{"compound": "macedonite (PbTiO₃)", "method": "GW (G0W0@PBE)", "calculated bandgap [eV]": 3.24}
{"compound": "orthorhombic Cd₃SeTe₂", "space_group": "Imm2, no. 44", "system": "+1.5% (001) biaxial strain", "method": "HSE06@PBE", "calculated bandgap [eV]": 1.27}
{"compound": "orthorhombic Cu₂NiSn", "space_group": "Amm2, no. 38", "system": "uniaxially strained by +0.75% along [100]", "method": "DFT (PBEsol)", "calculated bandgap [eV]": 0.00}
{"compound": "tetragonal BaSrHf₂O₆", "space_group": "P4/mmm, no. 123", "system": "(001) biaxial strain, ε∥ = +1.6%, ε⊥ = 0", "method": "HSE06@PBE", "calculated bandgap [eV]": 5.25}